{"compound": "(101) face of α-cristobalite (SiO2) bearing 4.9 single silanols (≡Si–OH) per square nanometre", "system": "reaction O-Mg(C5H5)* + H2 → O-MgH* + CpH (co-reactant's ligand exchange; following O-H* + MgCp2 → O-Mg(C5H5)* + CpH; the grafted Mg is bonded to one O and one OH of the surface), calculated in a cell of 1.63 square nanometers", "method": "r2SCAN+rVV10", "remark": "not checked against measurements", "pre-reaction adsorption energy (negative = energetically favorable) [eV]": -0.08, "reaction energy from separated reactants to separated products [eV]": 1.36, "reaction energy ΔEr before product desorption, referenced to the separated reactants [eV]": 0.68, "E_des of the gas-phase product [eV]": 0.69}
{"compound": "Si(100)-2×1 with the dangling bond of every dimer atom saturated by one Br", "system": "etch step (*Si)2(*SiBr)SiBr + HF(g) → (*Si)2SiBrF + *SiHBr (HF breaking the Si-Si dimer bond), computational cell spanning 1.18 nm² in the surface plane", "method": "RPBE//r2SCAN+rVV10", "remark": "not checked against measurements", "energy of adsorption before reaction (negative = favourable) [eV]": 0.33, "E(product) − E(separated reactants) [eV]": 0.57}